DFT results

Calculations on TiRb<sub>2</sub>Cl<sub>4</sub>Br<sub>2</sub>(100) surface in I4/mmm, #139 (film 3.6 angstroms in thickness) with DFT-HSE06 yield an average nearest-neighbor distance ⟨d<sub>NN</sub>⟩ of 2.602 Å, a geometric slab thickness excluding atomic radii of 3.296 Å and a closest atom–atom distance of 2.341 Å. With DFT-r2SCAN, we obtain for PtLaAs(11-20) surface in P-6m2, #187 (film 6.5 angstroms in thickness) an average nearest-neighbor distance ⟨d<sub>NN</sub>⟩ of 2.685 Å, a geometric slab thickness excluding atomic radii of 4.658 Å and a closest atom–atom distance of 2.472 Å. With DFT-PBEsol, we obtain for a thin (101)-oriented layer of SnGaMg<sub>4</sub> (~11 Å thick ({111} of the parent cubic lattice), outermost Mg replaced by Al) an average nearest-neighbor distance ⟨d<sub>NN</sub>⟩ of 2.722 Å, a thickness between the outermost atoms of 8.765 Å and a distance from a substituent to the closest unsubstituted atom of the slab of 2.608 Å. Calculations on the (110) surface of ThSe in Pm-3m (10.2 Å film) with DFT-r2SCAN yield an average nearest-neighbor distance ⟨d<sub>NN</sub>⟩ of 3.102 Å, a geometric slab thickness excluding atomic radii of 7.743 Å and a closest atom–atom distance of 3.073 Å. Calculations on Al<sub>5</sub>Co<sub>2</sub>Ta(100) surface in I4/mmm, #139 (film 5.8 angstroms in thickness) with DFT-r2SCAN yield an average nearest-neighbor distance ⟨d<sub>NN</sub>⟩ of 2.466 Å, a geometric slab thickness excluding atomic radii of 4.029 Å and a closest atom–atom distance of 2.354 Å. Calculations on the (110) surface of Mg2NiCu in Fm-3m (8.7 Å film) with DFT-r2SCAN yield an average nearest-neighbor distance ⟨d<sub>NN</sub>⟩ of 2.588 Å, a geometric slab thickness excluding atomic radii of 6.986 Å and a closest atom–atom distance of 2.535 Å. With DFT-HSE06, we obtain for ordered AlP<sub>0.6</sub>As<sub>0.4</sub>(010) surface in Cm, #8 (film 5.9 angstroms in thickness) an average nearest-neighbor distance ⟨d<sub>NN</sub>⟩ of 2.361 Å, a geometric slab thickness excluding atomic radii of 4.448 Å and a closest atom–atom distance of 2.317 Å. Calculations on a nanosheet of Sn<sub>2</sub>Ti<sub>2</sub>ZrS<sub>10</sub> in C2/m, #12 (2 layers thick) with r2SCAN+D3(BJ) yield an average nearest-neighbor distance ⟨d<sub>NN</sub>⟩ of 2.462 Å, a thickness between the outermost atoms of 8.913 Å and a mean spacing of neighbouring layers of 5.880 Å.